Computed values

r2SCAN meta-GGA run on MgO3Si ilmenite finished: theoretical density = 3.81 g cm⁻³, energy relative to competing phases = 109 meV atom⁻¹, cohesive energy = 5.94 eV per atom; vs measured: density 3.81 g/cm³ (ilmenite, from X-ray cell)
r2SCAN meta-GGA run on CLi4Mn4N2S (space group P4/mmm) finished: theoretical density = 3.86 g cm⁻³, cohesive energy = 3.86 eV per atom
r2SCAN+rVV10 run on RuIr2O7 (space group P21/c) finished: theoretical density = 9.02 g cm⁻³, energy relative to competing phases = 34 meV atom⁻¹, cohesive energy = 5.13 eV per atom, density of states at the Fermi level = 0.32 per eV per atom
r2SCAN meta-GGA run on C3Cr2Ga3Mn2Nb2 (space group C2/c) finished: theoretical density = 7.24 g cm⁻³, energy relative to competing phases = 45 meV atom⁻¹, cohesive energy = 5.09 eV per atom, density of states at the Fermi level = 0.39 per eV per atom
r2SCAN meta-GGA run on Sc2FePt (space group Fm-3m) finished: theoretical density = 8.43 g cm⁻³, energy relative to competing phases = 143 meV atom⁻¹, cohesive energy = 5.24 eV per atom, density of states at the Fermi level = 0.66 per eV per atom
r2SCAN+U run on TiNb3O6 (space group R-3) finished: theoretical density = 5.36 g cm⁻³, energy relative to competing phases = -42 meV atom⁻¹
r2SCAN meta-GGA run on Fe2Ni4H (space group Cmmm) finished: theoretical density = 8.48 g cm⁻³, energy relative to competing phases = 44 meV atom⁻¹, cohesive energy = 4.39 eV per atom, density of states at the Fermi level = 0.59 per eV per atom
r2SCAN+rVV10 run on NiTe (space group R3m) finished: theoretical density = 8.21 g cm⁻³, cohesive energy = 3.92 eV per atom, density of states at the Fermi level = 0.519 per eV per atom; vs measured: NiTe (P63/mmc): cohesive energy 660 kJ/mol (heats of formation); NiTe (imgreite, P63/mmc): density 8.47 g/cm³ (calculated from X-ray cell)